{"formula": "Nb7B6C3", "sg": "Cmmm", "xc": "DFT-r2SCAN", "mean interband ε2 from 800 to 2500 nm": 36}
{"formula": "Hf8Fe2Pt", "sg": "C2/m", "xc": "DFT-r2SCAN", "theoretical band gap [eV]": 0.0}
{"formula": "Cd4BeS5", "sg": "I-4", "xc": "DFT-HSE06", "theoretical least direct gap [eV]": 2.60, "theoretical band gap with spin-orbit coupling [eV]": 2.58}
{"formula": "CsSbS6", "sg": "P2_1/c", "xc": "r²SCAN+rVV10", "hole mass (at 6° from the normal to the ab plane) [m_e]": 2.1, "hole mass (along b) [m_e]": 3.9, "hole mass (at 6° from a) [m_e]": 5.0}